Calculated properties

monoclinic TlAgSe₂ (C2/m)
functional: PBEsol
density of electronic states g(E) within roughly 0.4 eV on either side of the Fermi level: 0.549 states/eV per atom

trigonal V₃Ta₂TiN₆ (P3m1), fixed TiTa₂Nb₃N₆ cell
functional: HSE06
density of electronic states g(E) within roughly 0.4 eV on either side of the Fermi level: 0.092 states/eV per atom
degree of spin polarisation around E_F: -17.12 %
maximum site-projected spin moment: 0.657 μ_B

monoclinic Pt₃Si
functional: LDA
density of electronic states g(E) within roughly 0.4 eV on either side of the Fermi level: 0.328 states/eV per atom

monoclinic ordered Ta₀.₅Nb₀.₅V₅ (C2/m)
functional: HSE06
density of electronic states g(E) within roughly 0.4 eV on either side of the Fermi level: 1.147 states/eV per atom

Nb6IrPt (Pm-3)
functional: LDA
density of electronic states g(E) within roughly 0.4 eV on either side of the Fermi level: 0.890 states/eV per atom
ΔH_mix relative to Nb₃Pt (Pm3̄n) and Nb₃Ir (Pm3̄n): -3.570 meV atom⁻¹

tetragonal SnRhIrTi (I4̄m2)
functional: r2SCAN+SOC
density of electronic states g(E) within roughly 0.4 eV on either side of the Fermi level: 0.446 states/eV per atom
ΔH_mix relative to TiRh₂Sn (I4/mmm) and TiIr₂Sn (I4/mmm): -11.79 meV atom⁻¹

9R-RuBaO₃, +1.6% strain along [0001], no Poisson relaxation
functional: PBEsol
density of electronic states g(E) within roughly 0.4 eV on either side of the Fermi level: 0.588 states/eV per atom
strain energy per atom: 2.647 meV atom⁻¹
longitudinal stress in uniaxial tension (+) or compression (−): 3.896 GPa

orthorhombic SnSO (P2₁2₁2), fixed PbSO cell
functional: r2SCAN+rVV10
density of electronic states g(E) within roughly 0.4 eV on either side of the Fermi level: 0.062 states/eV per atom

In2Sb2Te5Se (Pm)
functional: PBEsol+D3
density of electronic states g(E) within roughly 0.4 eV on either side of the Fermi level: 0.235 states/eV per atom

tetragonal Ni₄PtPd₃Ge₂Si₂ (I4mm)
functional: r2SCAN
density of electronic states g(E) within roughly 0.4 eV on either side of the Fermi level: 0.188 states/eV per atom
maximum zone-centre phonon frequency ω_max of the modelled cell: 426.3 cm-1
ΔH_mix relative to Pt₂Ni₂GeSi (P4mm) and Pd₂Ni₂GeSi (P4mm): -2.197 meV atom⁻¹

tetragonal PdNbTa (P4/nmm)
functional: r2SCAN
density of electronic states g(E) within roughly 0.4 eV on either side of the Fermi level: 0.735 states/eV per atom

monoclinic Y₆Sb₃Te₂Se (C2/m)
functional: PBEsol
density of electronic states g(E) within roughly 0.4 eV on either side of the Fermi level: 0.384 states/eV per atom
VRH shear modulus G: 38.51 GPa
Hill Young's modulus E_H: 97.59 GPa
maximum zone-centre phonon frequency ω_max of the modelled cell: 191.0 cm-1
ΔH_mix relative to Y₂SbTe (P4/mmm) and Y₂SbSe (P4/mmm): -4.056 meV atom⁻¹
Poisson's ratio (Voigt–Reuss–Hill average): 0.267